Simulation summary

Within PBEsol+DMFT at 600 K with a fixed double counting, trigonal RhCo₂O₆ [P-31m] (double counting: fixed, kelvin: 600) is found to have a magnetic-ion character at the poorer band edge in DMFT, set to 0 if gapless or if a wide band determines the gap of 0.0 %.

Within PBEsol+DMFT at 300 K with a fixed double counting, orthorhombic VO₂ (vanadium dioxide) [Pbcn] (double counting: fixed, kelvin: 300) is found to have a magnetic-ion character at the poorer band edge in DMFT, set to 0 if gapless or if a wide band determines the gap of 0.0 %.

Within PBEsol+DMFT at 600 K, rhombohedral CrSb₃O₆ [R3m] (double counting: following, kelvin: 600) is found to have a magnetic-ion character at the poorer band edge in DMFT, set to 0 if gapless or if a wide band determines the gap of 30 % and a DMFT average long-lived local moment per Cr atom of 2.9 μ_B.

Cu3Ni2SbO6 [C2/m] (double counting: following, kelvin: 600) was studied in PBEsol+DMFT at 600 K, where its magnetic-ion character at the poorer band edge in DMFT, set to 0 if gapless or if a wide band determines the gap equals 0.0 %.

tetragonal GaCo₂La₂Si [P4mm] (double counting: fixed, kelvin: 600) was studied in PBEsol+DMFT at 600 K with a fixed double counting, where its magnetic-ion character at the poorer band edge in DMFT, set to 0 if gapless or if a wide band determines the gap equals 0.0 %.

Within PBEsol+DMFT at 600 K with a fixed double counting, cubic AgCo₃N [Pm-3m] (double counting: fixed, kelvin: 600) is found to have a magnetic-ion character at the poorer band edge in DMFT, set to 0 if gapless or if a wide band determines the gap of 0.0 % and a DMFT average long-lived local moment per Co atom of 1.0 μ_B.

Within PBEsol+DMFT at 600 K with a fixed double counting, orthorhombic Al₅CuMn [Cmc2₁] (double counting: fixed, kelvin: 600) is found to have a magnetic-ion character at the poorer band edge in DMFT, set to 0 if gapless or if a wide band determines the gap of 0.0 % and a DMFT average long-lived local moment per Mn atom of 0.8 μ_B.

Within PBEsol+DMFT at 1200 K with a fixed double counting, cubic BeCo₂Fe [Fm-3m] (double counting: fixed, kelvin: 1200) is found to have a magnetic-ion character at the poorer band edge in DMFT, set to 0 if gapless or if a wide band determines the gap of 0.0 %.

Within PBEsol+DMFT at 600 K, orthorhombic MnSrO₂ [Cmcm] (double counting: following, kelvin: 600) is found to have a magnetic-ion character at the poorer band edge in DMFT, set to 0 if gapless or if a wide band determines the gap of 0.0 %.

orthorhombic Mn₂Sr₂O₅ [Pbam] (double counting: following, kelvin: 600) was studied in PBEsol+DMFT at 600 K, where its magnetic-ion character at the poorer band edge in DMFT, set to 0 if gapless or if a wide band determines the gap equals 64 %.

Within PBEsol+DMFT at 600 K, cubic strontium manganite (double counting: following, kelvin: 600) is found to have a magnetic-ion character at the poorer band edge in DMFT, set to 0 if gapless or if a wide band determines the gap of 60 %.

Within PBEsol+DMFT at 600 K with a fixed double counting, cubic ZnFe₃ [Pm-3m] (double counting: fixed, kelvin: 600) is found to have a magnetic-ion character at the poorer band edge in DMFT, set to 0 if gapless or if a wide band determines the gap of 0.0 %.